First-principles data

When ordered PbSe0.875Te0.125 (space group C2/m, No. 12) ((100) in-plane biaxial strain of -2%) is calculated with PBEsol, the theoretical E_gap is 0.00 eV.
We ran SevenNet-0+D3(BJ) (machine-learned potential) on Ba2BiNbO6 (space group Amm2) and found that its volume per atom is 16.9 Å3/atom.
We ran PBEsol on Zn3Ca2Ba2HgO8 (space group P4/mmm, No. 123) and found that its E_f is -1.96 eV atom⁻¹.
When Sr2ZrSnO6 (space group Amm2) is calculated with rigid-ion Morse (force field) (remark: doubtful), the lowest zone-center optical phonon frequency (negative if imaginary) is 81.07 cm⁻¹.